First-principles data

With PET-OMat-S (machine-learned potential), we obtain for PdBa3O4 (R-3c) a C44 of 23.00 GPa and a Poisson's ratio (Hill) of 0.426.

With PET-MAD-S 1.6 (machine-learned potential), we obtain for ZnSnPb2S4 (P4/mmm) a C44 of 13.57 GPa, a Poisson's ratio (Hill) of 0.302, an isotropic aggregate VP of 3.679 km s⁻¹, a speed of sound (shear waves, polycrystal) of 1.958 km s⁻¹ and a θD from the mean sound velocity of 225.0 K.